First-principles data

The band of the antisymmetric C-H stretch of CH3 bonded to Ga (4 modes per cell) at the reacting site after the step O-SiMe3* + GaMe3 → O-GaMe2* + SiMe4 (earlier: SiMe3(NMe2) binds at O-H and loses NMe2 as HNMe2) on α-cristobalite SiO₂(101) surface with 4.9 single silanol groups per nm² (cell covering 1.6 square nanometres) was studied in rev-vdW-DF2 (remark: the product may have lower forms), where its avg. bond length (stretching bonds) equals 1.100 Å.